Task: estimate the transition-state theory on rev-vdW-DF2//r2SCAN+rVV10 result for dicarbonyl(cyclopentadienyl)(ethyl)ruthenium adsorbed on a full inhibitor layer of bis(dimethylamino)dimethylsilane (bound by SiMe2(NMe2)2 → SiC4H12N* + C2H6N*; 1.1 per nm²), less one molecule per cell, on TiN (100), bare (surface cell area 1.78 nm², p = 10 Pa) (remark: not checked against measurements; with estimated vibrations).
Answer: log10 of the equilibrium site occupancy (fraction of sites) by the intact molecule at 250 °C, neglecting reactions -6.8

Task: estimate the transition-state theory on rev-vdW-DF2//r2SCAN+rVV10 result for bis(ethylcyclopentadienyl)ruthenium adsorbed on a full inhibitor layer of trimethoxy(propyl)silane (bound by Si(nPr)(OMe)3 → SiC6H15O3* + ½ H2; 1.4 per nm²) on clean Co(0001) (surface cell area 1.47 nm², p = 10 Pa) (remark: not checked against measurements; the inhibitors move aside, over an unknown barrier; with estimated vibrations).
Answer: log10 of the equilibrium site occupancy (fraction of sites) by the intact molecule at 250 °C, neglecting reactions -7.7

Task: estimate the transition-state theory on rev-vdW-DF2//r2SCAN+rVV10 result for RuO4 adsorbed on a full inhibitor layer of (dimethylamino)dimethyl(octyl)silane (bound by SiMe2(nOct)(NMe2) + H* → SiC10H23* + C2H7N; 2.8 per nm²), less one molecule per cell, on amorphous SiO2 surface with an OH density of 4.1 nm⁻² (surface cell area 1.45 nm², p = 10 Pa) (remark: not checked against measurements; a better pose may have been missed; one patch of a glass that a learned potential made; the reference layer relaxed to a lower form; the slab has a lower form; with estimated vibrations).
Answer: log10 of the equilibrium site occupancy (fraction of sites) by the intact molecule at 250 °C, neglecting reactions -8.6

Q: What does transition-state theory on rev-vdW-DF2//r2SCAN+rVV10 give for bis(N,N'-diisopropylacetamidinato)cobalt adsorbed on bare Cu(111) (1.48 nm² cell, gas at 10 Pa) (remark: this method missed its lab check on desorption; a lower, reacted state exists; the adsorbed molecule has a nearly broken bond)?
A: The log10 of the equilibrium site occupancy (fraction of sites) by the intact molecule at 250 °C, neglecting reactions is -4.1.

Q: What does transition-state theory on rev-vdW-DF2//r2SCAN+rVV10 give for HfCl4 adsorbed on a full inhibitor layer of butanethiol (bound by BuSH + NH2* → C4H9S* + NH3; 3.8 per nm²), less one molecule per cell, on aminated monoclinic HfO2(001), with 3.8 bridging NH2 and 3.8 bridging OH per nm² (1.06 nm² cell, gas at 10 Pa) (remark: not checked against measurements; the slab has a lower form; with estimated vibrations)?
A: The log10 of the equilibrium site occupancy (fraction of sites) by the intact molecule at 250 °C, neglecting reactions is 0.0.

Q: What does transition-state theory on HSE06-D3(BJ)//r2SCAN+rVV10 give for H2O adsorbed on a full inhibitor layer of (dimethylamino)trimethylsilane (bound by SiMe3(NMe2) + H* → SiC3H9* + C2H7N; 2.8 per nm²) on wurtzite CoO(0001) with 5.7 bridging OH per nm² (a model of native cobalt oxide) (surface cell area 1.40 nm², p = 10 Pa) (remark: r2SCAN+rVV10 missed its lab check on layers' densities and losses; includes a rearrangement of the surface)?
A: The log10 of the equilibrium site occupancy (fraction of sites) by the intact molecule at 250 °C, neglecting reactions is -8.1.

Task: estimate the transition-state theory on HSE06-D3(BJ)//r2SCAN+rVV10 result for H2 adsorbed on amorphous Si3N4 with 4.3 NH2 and 4.3 NH per nm², carrying the product of N-H* + MoO2(acac)2 → N-MoO2(acac)* + Hacac (surface cell area 2.33 nm², p = 10 Pa) (remark: not checked against measurements; one patch of a glass that a learned potential made; the precursor's own reaction is doubtful; the reference surface relaxed to a lower form; the slab has a lower form).
Answer: log10 of the equilibrium site occupancy (fraction of sites) by the intact molecule at 250 °C, neglecting reactions -7.3

Q: What does transition-state theory on rev-vdW-DF2//r2SCAN+rVV10 give for HfCl4 adsorbed on a full inhibitor layer of CF3C2H4SH (bound by CF3C2H4SH → C3H4SF3* + ½ H2; 6.1 per nm²) on clean W(110) (surface cell area 1.48 nm², p = 10 Pa) (remark: not checked against measurements; with estimated vibrations)?
A: The log10 of the equilibrium site occupancy (fraction of sites) by the intact molecule at 250 °C, neglecting reactions is -10.9.